First-principles data

Calculations on Rh5/Pt(111) (adsorbed without reacting with the surface) with r2SCAN+rVV10 (remark: this method missed its lab check; includes a change of the slab's own moment) yield an energy of the heaped or upright form less the flat-lying form of 0.87 eV. Calculations on a 5-atom Rh cluster on a free monolayer of MoS2, with one top S in 16 missing (unreacted with the surface) with DFT (PBEsol) (remark: the same calculation in r2SCAN+rVV10 missed its lab check) yield an energy of the heaped or upright form less the flat-lying form of 0.16 eV. Calculations on Ir4/Cu(100) (adsorbed without reacting with the surface) with DFT (PBEsol) (remark: the same calculation in r2SCAN+rVV10 missed its lab check; a larger cell may hold a lower, longer shape) yield an energy of the heaped or upright form less the flat-lying form of 1.58 eV. With rev-vdW-DF2, we obtain for Ag_3 on Si(100)-(2×1) fully terminated by H at one H per dimer atom (adsorbed without reacting with the surface) (remark: the same calculation in r2SCAN+rVV10 missed its lab check; the flat form isn't level) an energy of the heaped or upright form less the flat-lying form of -0.08 eV. Calculations on Ag_6 on clean W-terminated WC(0001) (adsorbed without reacting with the surface) with DFT (PBEsol) (remark: the same calculation in r2SCAN+rVV10 missed its lab check; a larger cell may hold a lower, longer shape) yield an energy of the heaped or upright form less the flat-lying form of 0.61 eV. Calculations on a 6-atom copper cluster supported on monolayer HfS₂ in the 1T phase (adsorbed without reacting with the surface) with HSE06+D3(BJ)//r2SCAN+rVV10 (remark: the same calculation in r2SCAN+rVV10 missed its lab check; the program warned about an electronic state; the flat form isn't level) yield an energy of the heaped or upright form less the flat-lying form of -0.37 eV. Calculations on Mo_4/hydroxylated α-Al₂O₃(0001) with 15.3 μ-OH per nm² (adsorbed without reacting with the surface) with DFT (PBEsol) (remark: the same calculation in r2SCAN+rVV10 missed its lab check; the flat form isn't level) yield an energy of the heaped or upright form less the flat-lying form of -0.11 eV. Calculations on monolayer WSe₂ with an adsorbed Zn_2 cluster (adsorbed without reacting with the surface) with r2SCAN+rVV10 (remark: this method missed its lab check) yield an energy of the heaped or upright form less the flat-lying form of 0.26 eV. Calculations on Au_6 cluster on the clean TaC(100) surface (adsorbed without reacting with the surface) with DFT (PBEsol) (remark: the same calculation in r2SCAN+rVV10 missed its lab check; a larger cell may hold a lower, longer shape) yield an energy of the heaped or upright form less the flat-lying form of -0.09 eV. Calculations on nickel cluster (n = 5) on a bare theta-phase TaN(0001) substrate with an tantalum-terminated surface (adsorbed without reacting with the surface) with DFT (PBEsol) (remark: the same calculation in r2SCAN+rVV10 missed its lab check) yield an energy of the heaped or upright form less the flat-lying form of 1.95 eV. With r2SCAN+rVV10, we obtain for a 5-atom W cluster on bare β-Si3N4(0001) (unreacted with the surface) (remark: this method missed its lab check; an atom lies within the surface; the surface is metastable, as it has a lower form; the flat form isn't level) an energy of the heaped or upright form less the flat-lying form of 0.73 eV. With DFT (PBEsol), we obtain for Ru_2 cluster on the clean ZrN(100) surface (adsorbed without reacting with the surface) (remark: the same calculation in r2SCAN+rVV10 missed its lab check) an energy of the heaped or upright form less the flat-lying form of 2.50 eV. With DFT (PBEsol), we obtain for Cu4/Ir(111) (adsorbed without reacting with the surface) (remark: the same calculation in r2SCAN+rVV10 missed its lab check) an energy of the heaped or upright form less the flat-lying form of 0.82 eV. Calculations on a 4-atom W cluster on bare MgO(100) (unreacted with the surface) with rev-vdW-DF2 (remark: the same calculation in r2SCAN+rVV10 missed its lab check; the flat form isn't level) yield an energy of the heaped or upright form less the flat-lying form of 0.21 eV. With DFT (PBEsol), we obtain for Ru 5-atom cluster supported on TiN(111) with a complete O layer occupying the next layer of N sites (adsorbed without reacting with the surface) (remark: the same calculation in r2SCAN+rVV10 missed its lab check; an idealized termination) an energy of the heaped or upright form less the flat-lying form of -1.02 eV. Calculations on Sb5/Ru(0001) (adsorbed without reacting with the surface) with RPBE (remark: the same calculation in r2SCAN+rVV10 missed its lab check) yield an energy of the heaped or upright form less the flat-lying form of 2.75 eV. Calculations on monolayer MoSe₂ with an adsorbed Cu_5 cluster (adsorbed without reacting with the surface) with DFT (PBEsol) (remark: the same calculation in r2SCAN+rVV10 missed its lab check) yield an energy of the heaped or upright form less the flat-lying form of 0.06 eV. With r2SCAN+rVV10, we obtain for Rh5/Rh(111) (adsorbed without reacting with the surface) (remark: this method missed its lab check; the program warned about an electronic state; the slab's magnetism may be an artefact; its magnetic state differs between methods) an energy of the heaped or upright form less the flat-lying form of 0.95 eV. Calculations on W_2 on the (101) surface of α-cristobalite SiO₂ bearing 4.9 Cl atoms per nm² (adsorbed without reacting with the surface) with r2SCAN+rVV10 (remark: this method missed its lab check; rests on an intact structure that is metastable against reacting with the surface) yield an energy of the heaped or upright form less the flat-lying form of 0.11 eV. Calculations on Ti6/Al(111) (adsorbed without reacting with the surface) with RPBE (remark: the same calculation in r2SCAN+rVV10 missed its lab check; a larger cell may hold a lower, longer shape; rests on an intact structure that is metastable against reacting with the surface) yield an energy of the heaped or upright form less the flat-lying form of 0.39 eV. With DFT (PBEsol), we obtain for Al5/Ti(0001) (adsorbed without reacting with the surface) (remark: the same calculation in r2SCAN+rVV10 missed its lab check; a larger cell may hold a lower, longer shape; the program warned about an electronic state; the slab's magnetism may be an artefact) an energy of the heaped or upright form less the flat-lying form of 1.37 eV. With r2SCAN+rVV10, we obtain for Sb_3 on clean monoclinic HfO₂(1̄11) (adsorbed without reacting with the surface) (remark: this method missed its lab check; the heaped form may be barely stable, or a saddle) an energy of the heaped or upright form less the flat-lying form of 1.09 eV. Calculations on Ru_4 cluster on the clean GaN(101̄0) surface (adsorbed without reacting with the surface) with HSE06+D3(BJ)//r2SCAN+rVV10 (remark: the same calculation in r2SCAN+rVV10 missed its lab check; a larger cell may hold a lower, longer shape; the program warned about an electronic state) yield an energy of the heaped or upright form less the flat-lying form of 0.07 eV. With RPBE, we obtain for Ag4/W(110) (adsorbed without reacting with the surface) (remark: the same calculation in r2SCAN+rVV10 missed its lab check) an energy of the heaped or upright form less the flat-lying form of 0.71 eV.